First-principles data

1. ordered Mg0.5Cd0.5Te [Pmn2_1, No. 31]: r2SCAN+rVV10 net magnetization 0.00 μB/atom
2. SnGeO4 [Cmmm]: r²SCAN density 6.60 g/cc, energy relative to competing phases 49 meV per atom, E_coh 4.84 eV per atom
3. Ge3 Y2 Zn1 [Pnma, No. 62]: r²SCAN theoretical band gap 0.00 eV
4. (130)-oriented trivanadium silicide surface [P4_2/n, No. 86]: r²SCAN surface energy 2.41 J/m2
5. W2N3 [Cm]: r2SCAN+rVV10 net magnetization 0.00 μB/atom
6. (101)-oriented ordered Mg0.5Cd0.5SnP2 surface [I-4, No. 82]: r2SCAN+rVV10 surface energy 0.88 J/m2
7. chalcopyrite copper aluminum sulfide [I-42d, No. 122]: r²SCAN formation energy from the elements -0.97 eV per atom
8. (02-1)-oriented Ag5 Cd4 Li1 surface [P-1, No. 2]: r²SCAN surface energy 0.75 J/m2
9. Cr3 O6 V1 [R3, No. 146]: r2SCAN+U net magnetization 0.10 μB/atom
10. Ga1 O6 Y3 [Cmc2_1, No. 36]: HSEsol formation energy from the elements -3.39 eV per atom
11. Ba16MgMn7I48 [P-1]: r2SCAN+U+rVV10 G 9 GPa, E 24 GPa
12. LiAg40Au15 [P1], dilute Li solute: r²SCAN (remark: with the Li on Ag) enthalpy of solution of the dopant -0.86 eV, E_sol(dopant) at the solubility limit 0.24 eV, ΔV per solute atom -2.9 Å³, binding energy E_bind between a dopant atom and a vacancy -0.01 eV